Computed values

gaseous BrCl⁺ (doublet, cation of: bromine monochloride) was studied in ωB97X-D3(BJ), where its Br–Cl distance equals 2.030 angstrom.